* Ba6Pd2Ag (space group P-31m): r²SCAN EFG Vzz (Ba) -6.11 ×10²¹ V/m², Ba-site field-gradient asymmetry parameter 0.90, modulus of the barium nuclear quadrupole coupling e²Qq/h 34.9 MHz, maximum barium nuclear quadrupole resonance (NQR) frequency 19.7 MHz, EFG Vzz (Pd) -0.44 ×10²¹ V/m², Pd-site field-gradient asymmetry parameter 0.00
* ordered Hf0.5Ti0.5Ga (space group I41md): r²SCAN EFG Vzz (Hf) -4.47 ×10²¹ V/m², Hf-site field-gradient asymmetry parameter 0.02, modulus of the hafnium nuclear quadrupole coupling e²Qq/h 364 MHz, maximum hafnium nuclear quadrupole resonance (NQR) frequency 78.1 MHz, EFG Vzz (Ti) -1.63 ×10²¹ V/m², Ti-site field-gradient asymmetry parameter 0.40